Computed values

Crystal & Space group & System & Method & Quadrupole coupling eQVzz/h of ¹¹B [MHz] & Net spin on the atom (in its Voronoi cell) [electrons] \\
\hline
h-boron nitride & P63/mmc & carbon–silicon defect pair (C(N)–Si(B)), at the measured lattice, charge +1, spin 1/2, about Cs symmetry, nucleus: B with 2 N at 1.43 to 1.44 Å and 1 C at 1.51 Å, 1.51 Å from the atom with the most spin, mean of 2 alike & r2SCAN on HSE06 geometries & 4.09 & 0.019 \\